Calculated properties

Compound & Symmetry & Case & Functional & Remark & Result \\
\hline
CsTmS$_2$ & No. 166 & negative charge carriers (e⁻) & r2SCAN with spin–orbit coupling & - & S at carrier concentration 1e+18 cm⁻³ and T = 900 K -653 uV/K; S at carrier concentration 1e+19 cm⁻³ and T = 900 K -455 uV/K; S at carrier concentration 1e+20 cm⁻³ and T = 900 K -261 uV/K; S at carrier concentration 1e+21 cm⁻³ and T = 900 K -98 uV/K \\
PdPtAuIn & No. 47 & - & DFT (r2SCAN) & - & highest phonon energy ħω_max 22 meV \\
BaSrCoF$_6$ & No. 163 & - & r2SCAN+U & - & spontaneous magnetization 0.22 T \\
Zn(N$_3$)$_2$ (zinc azide) & No. 5 & - & DFT (r2SCAN) & - & shortest N–N distance 1.13 angstrom; d$_{NN}$(Zn–N) 1.97 angstrom \\
Cu$_2$BeSnTe$_4$ & No. 82 & p-type conduction & r2SCAN with spin–orbit coupling & The undoped crystal's own electrons and holes change the coefficient by 10 μV/K or more up to 10¹⁸ per cm³ at 300 K, up to 10¹⁹ at 600 K and up to 10²⁰ at 900 K, and the second set's often at heavier doping and lower temperature too. Those values, of which some even have their sign reversed, hang on the gap, and on giving electrons and holes the same relaxation time. r2SCAN usually makes a gap too narrow. HSE06 gives these bands a gap of 0.57 eV & peak τ-scaled power factor σS²/τ at 600 K under the constraint abs(S) ≥ 100 μV K⁻¹ 18 ×10¹⁰ W/(m K² s); peak τ-scaled power factor σS²/τ at 900 K under the constraint abs(S) ≥ 100 μV K⁻¹ 39 ×10¹⁰ W/(m K² s) \\
SrZn$_2$Sb$_2$ & No. 164 & - & r2SCAN with spin–orbit coupling & The undoped crystal's own electrons and holes change the coefficient by 10 μV/K or more up to 10²⁰ per cm³ at 300 K, up to 10²⁰ at 600 K and up to 10²⁰ at 900 K, and the second set's often at heavier doping and lower temperature too. Those values, of which some even have their sign reversed, hang on the overlap, and on giving electrons and holes the same relaxation time. r2SCAN can close a real gap. HSE06 gives these bands a gap of 0.13 eV & equilibrium electron-hole pair density of the undoped crystal at 300 K 1.9e+19 per cm³; equilibrium electron-hole pair density of the undoped crystal at 600 K 3.1e+19 per cm³; equilibrium electron-hole pair density of the undoped crystal at 900 K 4.6e+19 per cm³ \\
ZrNbO4F & P2221 & - & DFT (r2SCAN) & - & electronic dielectric constant 4.27; ionic dielectric constant ε$_{ion}$ 21.9; index of refraction (n) 2.07; birefringence Δn 0.289; sub-gap reflectivity R 0.121; α$_{el}$ 11.6 Å³ per formula unit \\
TiTc & Pm-3m & - & DFT (r2SCAN) & - & electron-phonon resistivity at 300 K 8 μΩ cm \\
wurtzite gallium(III) nitride & - & - & DFT (r2SCAN) & - & temperature coefficient of the valence band edge at 300 K (fixed lattice) 0.14 meV/K; fixed-lattice zero-point renormalisation of the valence band edge 104 meV; VBM renormalization at 300 K without thermal expansion 129 meV \\
AgAsO3 & R-3 & - & DFT (r2SCAN) & - & electronic dielectric constant 4.42; ionic dielectric constant ε$_{ion}$ 7.40; index of refraction (n) 2.10; birefringence Δn 0.014; sub-gap reflectivity R 0.126; α$_{el}$ 7.58 Å³ per formula unit \\
alpha-lead orthovanadate & - & - & DFT (r2SCAN) & - & Kurtz–Perry effective second-harmonic generation coefficient d$_{KP}$ 3.32 pm/V; d$_{max}$ for E(2ω) ∥ E(ω) 5.08 pm/V; Miller's delta 0.052 pm/V \\
Ca2SiO3Cl2 & I4/m & - & DFT (r2SCAN) & - & band center of the strongest IR absorption 1023 cm-1; intensity of the strongest infrared line 851 km/mol; summed IR intensity ΣI_IR 4455 km/mol; highest infrared-active longitudinal optical mode frequency 1082 cm-1 \\